Formula	Space group	Method	Modulus of rigidity [GPa]	Young's modulus [GPa]
BaH2TeO2F4	Pmn21	r2SCAN	16	43
Lu4C3	#220	r2SCAN	43	114
SiSeS	#33	r²SCAN+rVV10	22.5	53.7
BaAlSi3	#107	r2SCAN	33	84
BaGaO(BO3)	#174	r2SCAN	41	110
KAlTe2	I4/mcm	r²SCAN+rVV10	16	39.2
CaAl2Te4	C2/c	r²SCAN+rVV10	10.5	27.8
InGaS2	#31	r2SCAN	20.3	48.7